Computed values

the tetragonal HfPd$_2$Si$_2$ (100) surface [I4/mmm] (3.9 Å slab) was studied in DFT-PBEsol, where its WF equals 4.52 eV.
cubic CoNi$_7$ [Fm$\bar{3}$m] was studied in MS0 (remark: doubtful: differences from other cells or methods may come from unequal k-meshes, smearings or other settings), where its density of states N(E) averaged over approximately E$_F$ ± 0.4 eV equals 0.481 states/eV per atom and its spin polarization near the Fermi level equals -40.40 %.
Within DFT-PBEsol, the hexagonal IrZnGa (10$\bar{1}$0) surface [P$\bar{6}$2m] (8.2 Å slab) is found to have a surface energy γ of 1.55 J/m².
Cobalt replacing gallium ($\mathrm{Co_{Ga}}$) (4-fold site) in monoclinic Ga$_4$VO$_8$ [C2/m] (1-in-8 replacement) was studied in DFT-r2SCAN, where its total magnetization of the cell equals 4 μB and its max. atomic spin moment m$_s$ equals 2.533 μB.
Within DFT (LDA), a sheet of InSb2Se [R3m] (3 layers) is found to have a density of states N(E) averaged over approximately E$_F$ ± 0.2 eV of 0.396 states/eV per atom.
Within DFT-r2SCAN, tetragonal Y$_2$InSn$_2$ [P4/mbm] is found to have a calculated E$_g$ of 0.00 eV.
hexagonal ordered Sn$_{0.5}$Si$_{0.25}$Ge$_{0.25}$ [P6$_3$mc] was studied in MACE-MPA-0 (machine-learned potential), where its volume equals 28.0 Å3/atom.
Within r2SCAN+D3(BJ)-ATM, PdIn [P213] (remark: doubtful) is found to have a density of states N(E) averaged over approximately E$_F$ ± 0.2 eV of 0.270 states/eV per atom.
Within optB86b-vdW, a neutral Cd interstitial in CdHgSe2 [I-42d] (32-atom cell, from the pure elements) (remark: doubtful: it includes the strain energy of another functional's geometry) is found to have a ΔE$_f$ of 0.90 eV.
A neutral scandium-on-yttrium antisite defect ($\mathrm{Sc_{Y}}$) in rhombohedral YScCSe [R3m] (64-atom simulation cell) was studied in GW (G0W0 from r2SCAN), where its calculated widest band gap in the vicinity of the Fermi level equals 0.684 eV and its calculated HOMO-LUMO gap equals 0.684 eV.
A neutral sodium monovacancy ($\mathrm{V_{Na}}$) in tetragonal KNa$_2$NiO$_2$ [I4/mmm] (30-atom simulation cell) was studied in DFT (LDA), where its density of states N(E) averaged over approximately E$_F$ ± 0.4 eV equals 0.461 states/eV per atom, its spin polarization near the Fermi level equals -97.01 %, its total magnetization of the cell equals 6 μB and its max. atomic spin moment m$_s$ equals 0.842 μB.
Within DFT-HSE06, Sc substituting for Ir in B2 IrAl [Pm-3m] (3.12% Sc) is found to have a density of states N(E) averaged over approximately E$_F$ ± 0.4 eV of 0.225 states/eV per atom.